According to r²SCAN+U, Na2RaCoV2O8 [#147] has a mean atomic volume of 13.6 Å³ per atom.